crystal  symmetry  case  theory  remark  result  experimental value
MgZnO2  C2/m  +2% uniaxial strain along [001]  rigid-ion Morse (force field)  -  strain energy per atom 3.015 meV per atom; stress along the uniaxial loading direction (positive for tension) 5.141 GPa  -
Fe₂SeTe  -  two-dimensional crystal  GGA-PBE  -  maximum local spin moment 1.759 μB  -
rock salt calcia  -  -  PBE+D3  -  elastic tensor component C44 75.22 GPa  C44 = 81 GPa (NaCl type, single crystal, 298 K, adiabatic)
germanium(IV) sulfide  P4₂/mnm  -  GGA-PBEsol  -  density ρ 3.885 g/cm³; avg. NN distance rNN 2.346 Å; unit-cell parameter a 5.788 Å; unit-cell edge length c 3.490 Å; ⟨d⟩ from the Ge site to its 6 NNs 2.405 Å  GeS2 (orthorhombic, Fdd2): density = 2.94 g/cm³ (single crystal)
β-AlPt  -  -  LDA+SOC  -  N(E) within ~0.2 eV of EF 0.341 states/eV per atom; mean magnitude of the group velocity on the Fermi surface 9.255 10⁵ m/s  -
ZnCdSSe  P3m1  (0001) plane strained biaxially by +1%  PET-OMat-S (machine-learned potential)  -  strain energy per atom 1.421 meV per atom; half-trace of the in-plane stress tensor (compression negative) 0.904 GPa  -
Ni₃PdSi₄  Pm  (100) plane strained biaxially by +2%  r²SCAN  -  N(E) within ~0.2 eV of EF 0.314 states/eV per atom  -
ZrSi₅N₈  I4̄  -  GGA-PBE  doubtful  average electron effective mass 0.44 m_0  -
4H-carborundum  P6₃mc  P63mc starting geometry (form 1)  PBE+D3(BJ)  -  low-frequency dielectric constant 10.5  static permittivity = 9.7 (4H, 300 K)
SnAg₂Mn  Fm3̄m  -  MACE-MPA-0 (machine-learned potential)  -  cell volume per atom 18.8 Å3/atom  -
TaNbC2  P-6  -  rSCAN  -  N(E) within ~0.4 eV of EF 0.463 states/eV per atom  -
TaNb₂HfSi₄  Pmm2  -  GGA-PBE  -  ΔHf -0.34 eV atom⁻¹  -
ZnHgSe₂  P3m1  38% unlike-species pairs, P3m1 ordering  PET-OMAD-S+D3(BJ) (machine-learned potential)  -  ΔHf -0.34 eV atom⁻¹  -
Al₈GaInAs₁₀  Cm  (100) plane strained biaxially by +2%  GGA-PBE  -  cell volume per atom 24.8 Å3/atom  -
TiSi₃O₈  P2/m  -  r²SCAN  -  compression modulus 288 GPa  -
NbIrAl2  I-4m2  -  MACE-MPA-0 (machine-learned potential)  -  ΔHf -0.49 eV atom⁻¹  -
SnGe₇  P3m1  -  r²SCAN  doubtful: it includes the strain energy of another functional's geometry  ΔHf 0.05 eV atom⁻¹  -
TaZrHfN₃  P3m1  at 5 GPa  GGA-PBE  -  unit-cell parameter a 3.182 Å; unit-cell edge length c 15.51 Å; density ρ 12.03 g/cm³; avg. NN distance rNN 2.229 Å; shortest bond length from Hf to its first coordination sphere 2.227 Å; maximum first-shell Hf–neighbour separation r_max 2.263 Å  -
B2 AgCd  -  -  r²SCAN  -  compression modulus 89 GPa  -
half-Heusler lithium zinc phosphide  -  -  GGA-PBEsol  -  wavenumber of the lowest-lying optical phonon at the Brillouin zone centre (negative if imaginary) 237.9 1/cm  -
ScGaN2  P3m1  -  LAK  -  calculated bandgap 2.71 eV  -
NbHf₂O₆  P3̄m1  -  GGA-PBEsol  -  cell volume per atom 10.4 Å3/atom  -
Ca₃SbN  Pm3̄m  ε_[110] = +1%, uniaxial  GGA-PBEsol  -  strain energy per atom 0.842 meV per atom; stress along the uniaxial loading direction (positive for tension) 1.211 GPa  -
4H-ZnS  P63mc  started as P63mc (form 2)  PBE0@PBE  -  calculated bandgap 4.21 eV  band gap = 3.85 eV (4H)
ZnSiPAs  R3m  -  PET-OMat-S (machine-learned potential)  -  polycrystalline shear modulus in the Voigt-Reuss-Hill approximation 25.77 GPa; Hill-averaged Young's modulus 68.62 GPa; elastic tensor component C11 99.00 GPa; elastic tensor component C12 66.21 GPa; elastic tensor component C13 34.92 GPa; elastic tensor component C33 140.4 GPa  -
Co₂Mn₃O₅  R3̄m  -  LDA  doubtful: it includes the strain energy of another functional's geometry  ΔHf -1.08 eV atom⁻¹  -
SnSi₅C₃Ge₃  P3m1  -  GGA-PBE  -  N(E) within ~0.4 eV of EF 0.133 states/eV per atom  -
LMP  Pnma  -  GGA-PBE  not the ground state  calculated bandgap 2.23 eV  -
SnSi₂  C2/m  -  r²SCAN  -  N(E) within ~0.4 eV of EF 0.113 states/eV per atom  -
TiVFe2  P4/mmm  -  GGA-PBEsol  -  N(E) within ~0.2 eV of EF 0.941 states/eV per atom; mean magnitude of the group velocity on the Fermi surface 2.492 10⁵ m/s; spin polarization P close to the Fermi level 58.54 %; maximum local spin moment 0.512 μB  -
Cd₂SeTe  P4̄m2  +3% (001) biaxial strain, out-of-plane dimension fixed  Stillinger-Weber (force field)  -  wavenumber of the lowest-lying optical phonon at the Brillouin zone centre (negative if imaginary) 86.79 1/cm  -
GaSBr  Pmmn  -2.4% uniaxial strain along [010]  GW (G₀W₀@PBE)  -  calculated lowest direct band-gap energy E_dir 2.305 eV  -